Computed values

CuAu-type CuGaS2 by r²SCAN+rVV10 -> electron effective mass m* 0.17 m₀; vs experimental value: CuGaS2 (I-42d): electron mass = 0.13 m_e (phase-shift-difference)
high tridymite (SiO2), +1.5% shear strain between [11-20] and [0001] by PBEsol+D3 -> electron effective mass m* 2.31 m₀; vs experimental value: SiO2 (amorphous): electron mass = 0.5 m_e (film, tunnelling effective mass, thermally grown thin oxide, Fowler-Nordheim tunnelling)
InVO4 in I41/a, no. 88, +1.5% shear strain between [100] and [001] by rMS-RPBEl -> electron effective mass m* 1.06 m₀
Sb2S2Se in R-3m, no. 166 by SCAN -> electron effective mass m* 0.19 m₀
MgCdTe2 in P-4m2 by GLLB-SC -> electron effective mass m* 0.16 m₀
ordered Li2Si0.5Ge0.5S3 in P1, no. 1 by DFT-r2SCAN -> electron effective mass m* 1.30 m₀
BaSrCa2Bi2O in I4mm, on the lattice of BaSrCa2Sb2O by SCAN -> electron effective mass m* 0.16 m₀
CH3Cl3Sn in Pnma, no. 62 by vdW-DF-cx -> electron effective mass m* 0.91 m₀
SiCl4 in I-43m, no. 217, at 0.5 GPa by HSE06+D3 -> electron effective mass m* 0.62 m₀
C6H4FNO2 in P-1, no. 2, at 1.5 GPa by rVV10 -> electron effective mass m* 2.05 m₀
HfZr2S3Se3 in Cm, no. 8, +0.8% biaxial strain in the (001) plane by rev-vdW-DF2 (remark: doubtful) -> electron effective mass m* 0.59 m₀
CI3F in Pnma, no. 62, at 1.5 GPa by rVV10 (remark: doubtful) -> electron effective mass m* 1.36 m₀